{"formula": "FeNi2Cu", "sg": "#123", "xc": "r²SCAN", "electric field gradient Vzz at Fe [×10²¹ V/m²]": 1.79, "η of the EFG at Fe": 0.00, "electric field gradient Vzz at Ni [×10²¹ V/m²]": 1.09, "η of the EFG at Ni": 0.00, "Ni quadrupolar coupling constant CQ (absolute value) [MHz]": 4.26, "highest-frequency Ni NQR line [MHz]": 2.13}
{"formula": "Sr2NiGa2", "sg": "C2/m", "xc": "r²SCAN", "electric field gradient Vzz at Ni [×10²¹ V/m²]": 0.83, "η of the EFG at Ni": 0.81, "Ni quadrupolar coupling constant CQ (absolute value) [MHz]": 3.27, "highest-frequency Ni NQR line [MHz]": 1.80}
{"formula": "Tl2ScF5", "sg": "#15", "xc": "r²SCAN", "electric field gradient Vzz at Tl [×10²¹ V/m²]": -4.96, "η of the EFG at Tl": 0.95, "electric field gradient Vzz at Sc [×10²¹ V/m²]": 3.54, "η of the EFG at Sc": 0.43, "Sc quadrupolar coupling constant CQ (absolute value) [MHz]": 18.8, "highest-frequency Sc NQR line [MHz]": 3.96}
{"formula": "Sc3SbP", "sg": "#59", "xc": "r²SCAN", "electric field gradient Vzz at Sb [×10²¹ V/m²]": 7.40, "η of the EFG at Sb": 0.44, "Sb quadrupolar coupling constant CQ (absolute value) [MHz]": 97.1, "highest-frequency Sb NQR line [MHz]": 28.1, "electric field gradient Vzz at P [×10²¹ V/m²]": 1.66, "η of the EFG at P": 0.11}
{"formula": "Cs2TeS", "sg": "#62", "xc": "r²SCAN+rVV10", "electric field gradient Vzz at Cs [×10²¹ V/m²]": -6.66, "η of the EFG at Cs": 0.90, "Cs quadrupolar coupling constant CQ (absolute value) [MHz]": 0.552, "highest-frequency Cs NQR line [MHz]": 0.108, "electric field gradient Vzz at Te [×10²¹ V/m²]": 98.8, "η of the EFG at Te": 0.00}
{"formula": "ScPt5", "sg": "#65", "xc": "r²SCAN", "electric field gradient Vzz at Sc [×10²¹ V/m²]": 1.02, "η of the EFG at Sc": 0.15, "Sc quadrupolar coupling constant CQ (absolute value) [MHz]": 5.41, "highest-frequency Sc NQR line [MHz]": 1.16}
{"formula": "Sr2MgNi3Ge4", "sg": "#115", "xc": "r²SCAN", "electric field gradient Vzz at Sr [×10²¹ V/m²]": 2.87, "η of the EFG at Sr": 0.31, "Sr quadrupolar coupling constant CQ (absolute value) [MHz]": 21.2, "highest-frequency Sr NQR line [MHz]": 3.50, "electric field gradient Vzz at Mg [×10²¹ V/m²]": -0.08, "η of the EFG at Mg": 0.00}
{"formula": "BaPt6Al12", "sg": "#166", "xc": "r²SCAN", "electric field gradient Vzz at Ba [×10²¹ V/m²]": 5.03, "η of the EFG at Ba": 0.00, "Ba quadrupolar coupling constant CQ (absolute value) [MHz]": 28.7, "highest-frequency Ba NQR line [MHz]": 14.3}